DFT results

polar orthorhombic (Pca21) ZrO2 with Ce on 6.25% of the cation sites, film orientation (001), biaxial strain -2%, one Zr30Ce2O64 SQS, switching path: uniform, via Pbcm, oxygen through the cation planes
functional: r2SCAN+rVV10
mean travel of the anions relative to the cations: 0.709 Å
effective charge of an anion over its travel: -1.97 e

phosphorus–barium neutral-atom pair in isolation, lowest electronic state found, positive when Ba carries the partial positive charge
functional: scalar-relativistic r2SCAN
dipole moment (2 Å apart): 5.28 D
dipole moment (2.2 Å apart): 7.26 D
dipole moment (2.4 Å apart): 8.98 D

4H-SiC in P63mc, interstitial F next to interstitial F, in its lowest form at each charge
functional: HSE06
remark: not checked against measurements
lowest principal value of the elastic dipole (positive if it expands the crystal) (charge 0): 13.9 eV
middle principal value of the elastic dipole (positive if it expands the crystal) (charge 0): 18.0 eV
highest principal value of the elastic dipole (positive if it expands the crystal) (charge 0): 41.3 eV

dissociative attachment (e + ScH → Sc + H⁻, gas phase)
functional: CCSD(T)//ωB97X-D3(BJ)
remark: not checked against measurements; a ground state's spin is unsure
thermochemical threshold energy at 0 K: 1.54 eV

wurtzite-phase AlN(0001) layer between two platinum (111) contacts held at the same potential, 8 cation layers thick, fcc Pt strained to match the film, abrupt interfaces, single domain
functional: PBEsol on r2SCAN+rVV10 geometries
remark: not checked against measurements; an electrode reconstructed
out-of-plane electric field in the film (negative if it opposes the polarization): -0.2 MV/cm

Ni(CO)4* on NiSi(010) (Ni/Si termination, cell with b < a < c)
functional: rev-vdW-DF2
shortest bond from adsorbate Ni to surface Ni: 2.50 Å
shortest bond from adsorbate Ni to surface Si: 2.67 Å
shortest bond from adsorbate C to surface Si: 1.93 Å
shortest bond from adsorbate C to surface Ni: 1.93 Å
shortest bond from adsorbate O to surface Si: 1.72 Å
longest Ni-C bond length within the adsorbate: 2.04 Å

cyclo[CH(O)CH2CHCHCHCH2CH2CH]* → cyclo[CH2CH2CHCHCH2CHCHCH]* + O* on Cu(111)
functional: harmonic transition-state theory on r2SCAN+rVV10//rev-vdW-DF2
remark: the same calculation in rev-vdW-DF2 missed its lab check on barriers
log10 of the forward rate constant in s⁻¹ (200 °C): 4.0
log10 of the forward rate constant in s⁻¹ (300 °C): 5.6
log10 of the forward rate constant in s⁻¹ (400 °C): 6.8
log10 of the backward rate constant in s⁻¹ (300 °C, per site at unit coverages): 3.7

neutral aqueous hydrolysis of B(OH)2–NHSiH3 (a cluster mimicking SiBN) at the B–N bond, pure water, 3 explicit water molecules added, via the associative pathway
functional: PBE0-D3(BJ)/SMD//B3LYP-D4
remark: this method missed its lab check; the change with temperature is unreliable
log10 of the Eyring rate per bond in s⁻¹ (80 °C, in pure water): 0.7
log10 of the Eyring rate per bond in s⁻¹ (160 °C, in pure water): 1.2

amorphous In-Ga-Zn oxide (In:Ga:Zn = 3:1:1), O atom (bonded to 3 In at 2.04 to 2.16 Å), defect-free, quenched sample 3
functional: r2SCAN with semicore states
remark: such values missed their lab check; a learned potential made the glass
quadrupole coupling C_Q of ¹⁷O: 2.96 MHz

a-InGaZnO4 (cooling rate 3 K/ps), O atom (bonded to 1 In and 3 Zn; 3.41 Å from the defect) at interstitial H (charge -1; as H on metal; nearest metals Zn at 1.6 Å, Zn at 1.7 Å, Ga at 2.7 Å, In at 2.9 Å and In at 3.3 Å)
functional: LAK on r2SCAN geometries
remark: such values missed their lab check; a learned potential made the glass; usually not the lowest form at this charge
quadrupole coupling C_Q of ¹⁷O: -3.04 MHz

ligand substitution in water (H2P2O7²⁻ + [Fe(H2O)6]³⁺ ⇌ [Fe(H2P2O7)(H2O)4]⁺ + 2 H2O), ligand, in any protonation state: pyrophosphate
functional: ωB97M-V/C-PCM//B3LYP-D4 with no outer waters
remark: the same calculation in ωB97M-V/SMD missed its lab check
log10 of the binding constant at 25 °C: 37.3

AlN, Ge substitutional on N (Ge_N), N↑ − N↓ equivalent to 2 μB at q = +3 and 3 μB at q = +2
functional: HISS
remark: one charge is never the lowest (negative U); a lower electronic state was found; one vibration describes it poorly; such values missed their lab check
Huang Rhys factor (charge +3, from the geometry of charge +2): 27
effective phonon energy (charge +3, along the +3/+2 configuration coordinate): 40 meV
Huang Rhys factor (charge +2, from the geometry of charge +3): 54
effective phonon energy (charge +2, along the +3/+2 configuration coordinate): 51 meV
emission width at 0 K (electron capture at charge +3): 0.51 eV

gas-phase dissociation RuCp(allyl)⁺ → Ru(allyl) + Cp⁺
functional: ωB97M-V//ωB97X-D3(BJ)
remark: not checked against measurements
dissociation energy at 0 K: 5.94 eV

homogeneous gas reaction MoO2F2 + SiH4 → MoO(SiH3)(OH)F2 (addition route)
functional: ωB97M-V//ωB97X-D3(BJ)
remark: not checked against measurements
activation enthalpy at 298 K (from separated reactants, singlet path): 166.6 kJ/mol

polar orthorhombic (Pca21) ZrO2 with Gd on 6.25% of the cation sites and compensating vacancies on 1.56% of the O sites, (001) film at -3% biaxial strain, one quasi-random Zr30Gd2O63 cell, single domain, axis 1 the long one and 3 along the polarization as counted from fluorite
functional: r²SCAN
remark: not checked against measurements; functionals disagree widely
piezoelectric constant d33,f of a clamped film (along its normal): 1.58 pm/V

wurtzite CdS in P63mc, Ni substitutional on Cd (Ni_Cd)
functional: r2SCAN+rVV10
distance from the Ni atom to its nearest neighbour, S (charge 0): 2.30 Å
displacement of the Ni atom from the lattice site (charge 0): 0.10 Å
distance from the Ni atom to its nearest neighbour, S (charge -1): 2.28 Å
displacement of the Ni atom from the lattice site (charge -1): 0.06 Å

PhSH adsorbed on bare θ-TaN(0001), ending in Ta, coverage 1.12 per nm², intact
functional: rev-vdW-DF2
remark: the surface is metastable, as it has a lower form; at best metastable, as a reacted form is lower in r2SCAN+rVV10
shortest bond from adsorbate C to surface Ta: 2.17 Å

gas-phase reaction Si3H8 → Si2H6 + SiH2
functional: transition-state theory on ωB97M-V with Lindemann falloff
remark: this method missed its lab check on main-group rates; the saddle lies below the separated products
log10 of an upper bound on the rate constant in s⁻¹ (300 °C, in 100 Pa of N2): -3.0

gas-phase oxidative addition Ir(acac)(CO) + N2H4 → Ir(acac)(NH2)2(CO), acac: acetylacetonate
functional: PW6B95-D3(BJ)//ωB97X-D3(BJ)
remark: the same calculation in ωB97M-V missed its lab check on activation energies; spin-contaminated
activation enthalpy at 298 K (from separated reactants, singlet path): 2.7 kJ/mol

amorphous SiO2 with 4.1 F per nm², etch step (*O)2SiF2 + HF(g) + NH3(g) → (*O)SiF3 + *OH + NH3(g) (HF breaking the Si-O back bond, with NH3 as the proton's relay), at the Si that starts bonded to F at 1.56, F at 1.58, O at 1.60 and O at 1.61 Å, whose 1.61 Å bond breaks, 1.45 nm² cell
functional: r2SCAN+rVV10
remark: one patch of a glass that a learned potential made; one site of one small amorphous model; the surface is metastable, as it has a lower form
zero-point correction to the reaction energy (from the separated reactants to the separated products): 0.08 eV

amorphous In-Ga-Zn oxide (In:Ga:Zn = 4:2:3), O atom (bonded to 1 In and 2 Ga; 2.85 Å from the defect) at interstitial H (charge -1; as a hydroxyl; nearest metals Zn at 2.3 Å, Ga at 2.5 Å, Zn at 2.6 Å, In at 2.8 Å and Zn at 2.9 Å)
functional: LAK on r2SCAN geometries
remark: such values missed their lab check; a learned potential made the glass; it may ionize in a larger cell; metals trap two of the electrons, and in HSE06 such forms are almost never as stable as charge +1; includes a lasting rearrangement of the glass
quadrupole coupling C_Q of ¹⁷O: 5.70 MHz

corundum (Al2O3), N substitutional on O (N_O), charge 0, spin 1/2, about C2 symmetry, nucleus: Al with 5 O at 1.84 to 2.02 Å and 1 N at 2.02 Å, 2.02 Å from the atom with the most spin, mean of 2 alike
functional: r2SCAN on HSE06 geometries
net spin on the atom (in its Voronoi cell): 0.011 electrons

Ta substituting for Si at the Σ11 (113)[1-10] symmetric tilt grain boundary in fluorite CoSi2, 1.07 solute atoms per nm²
functional: PBEsol + Landauer transport
remark: the same calculation in r2SCAN missed its lab check on pure metals' clean boundaries; may not be converged
specific resistance added to the clean boundary's: 0.47 fΩ m²
specific resistance: 2.34 fΩ m²
mean electron reflection probability: 65.5 %
Landauer conductance per area: 0.2796 ×10¹⁵ S/m²

amorphous Ga-Zn-O with Ga:Zn = 2:1, Ga atom (bonded to 4 O at 1.82 to 1.85 Å), melt-quench model no. 2, without defects
functional: HSE06 on r2SCAN geometries
remark: such values missed their lab check; a learned potential made the glass
quadrupole coupling C_Q of ⁷¹Ga: 18.2 MHz

the gas-phase reaction SiMe(OMe)3 + H2O → SiMe(OH)(OMe)2 + MeOH
functional: ωB97M-V//PBE0-D3(BJ)
remark: not checked against measurements
reaction enthalpy at 298 K: 1.6 kJ/mol
Gibbs energy of reaction at 298 K and 1 bar: -3 kJ/mol
Gibbs energy of reaction at 500 K and 1 bar: -8 kJ/mol
Gibbs energy of reaction at 700 K and 1 bar: -13 kJ/mol

short-circuited MoSi2(110)/wurtzite AlN(0001)/MoSi2(110) capacitor, 8 cation planes thick, tetragonal MoSi2 strained to fit the film, abrupt single-domain model, polarized from bottom to top, with one N moved from the film's outermost layer into the electrode at the bottom interface, one per 75 Å², neutral cell, planes counted from the interface that the polarization points away from
functional: r2SCAN+rVV10
remark: not checked against measurements; an electrode reconstructed
defect-induced band shift relative to the Fermi level in cation plane 1: -0.31 eV
defect-induced band shift relative to the Fermi level in cation plane 2: -0.26 eV
defect-induced band shift relative to the Fermi level in cation plane 3: -0.21 eV
defect-induced band shift relative to the Fermi level in cation plane 4: -0.16 eV
defect-induced band shift relative to the Fermi level in cation plane 5: -0.12 eV
defect-induced band shift relative to the Fermi level in cation plane 6: -0.07 eV

the second transition state in the aqueous cleavage of the Si-N bond of Si(NHSiH3)3-NH2 (a cluster model of silicon nitride) by HCl, 3 further explicit waters, etchant at 1 mol/L, its parts already together, associative path; at this point: Si-N breaks
functional: B3LYP-D4/C-PCM
Si-N distance (bond to the leaving group): 2.726 Å
magnitude of the imaginary frequency: 104 cm-1

reaction Me-amd* → CH3NC(CH2)NCH3* + H* on Si-terminated NiSi2(111), Me-amd: N,N'-dimethylacetamidinate
functional: r2SCAN+rVV10//rev-vdW-DF2
remark: not checked against measurements
reaction energy (each species adsorbed separately): 0.14 eV

interstitial Ru atom in borosilicate glass with a B:Si ratio of 4:15, charge state +1, averaged over cells
functional: DD-PBE0 on r2SCAN geometries
remark: not checked against measurements; the glass is a bond-switching model
barrier to migrate 10 Å from its lowest site: 0.36 eV

elementary step Ru(cyclo[C(CHCH3)CHCHCHCHCH])(CHD)* → Ru(CHD)* + cyclo[C(CHCH3)CHCHCHCHCH]* over Ru(0001), chd: 1,3-cyclohexadiene
functional: RPBE//rev-vdW-DF2
remark: close to its periodic image, so may depend on the cell's size; the barrier may be far too high, as the path may not begin at the reactant's lowest pose; no saddle, as the path falls straight to the products
energy of the proposed path's top above the adsorbed reactant: 0.07 eV

AlH(NiPr2)(g) dissociating to AlH(g) and NiPr2(g)
functional: ωB97M-V//ωB97X-D3(BJ)
remark: not checked against measurements
bond dissociation energy at 0 K: 2.24 eV

GaN(0001) with Ga on-top site coverages θ(OH) = 0.75 and θ(H2O) = 0.25, band of the O-H stretch of OH bonded to Ga (3 modes per cell), supercell cross-section 1.0 nm²
functional: rev-vdW-DF2
remark: not checked against measurements; the slab has an unscreened polarization field
infrared intensity (per cell, field normal to the surface): 19 km/mol